Computed values

| Compound | System | Theory | Remark | Result |
|---|---|---|---|---|
| Ni(dmap)2 adsorbed on Al/Ni-terminated NiAl(110) precovered with 4.9 C2H5 per nm² | 1.64 nm² cell, dmap: 1-dimethylamino-2-propoxide | r²SCAN+rVV10//rev-vdW-DF2 | the same calculation in rev-vdW-DF2 missed its lab check on clean surfaces | adsorption energy ΔE$_{ads}$ (exothermic negative) -0.82 eV |
| SiH$_3$N(CH$_3$)$_2$ adsorbed on a silicon-terminated Mo$_3$Si(110) slab precovered with 7.4 bromine atoms per nm² | 1.35 nm² cell | optB88-vdW//rev-vdW-DF2 | the same calculation in rev-vdW-DF2 missed its lab check on clean surfaces | adsorption energy ΔE$_{ads}$ (exothermic negative) -0.56 eV |
| Ru(CO)$_4$(ads) on O-precovered Ru(0001) with an O areal density of 10.1 × 10^14 cm⁻² | 1.59 nm² cell | optB88-vdW//rev-vdW-DF2 | the same calculation in rev-vdW-DF2 missed its lab check on clean surfaces; a ligand is bound by another atom than usual | adsorption energy ΔE$_{ads}$ (exothermic negative) -2.60 eV |
| SiH2(NHtBu)2 adsorbed on bare GaAs(110) | coverage 0.55 per nm², intact | RPBE-D3//r²SCAN+rVV10 | the same calculation in r2SCAN+rVV10 missed its lab check | adsorbate binding energy E$_b$ (more negative = stronger binding) -0.95 eV |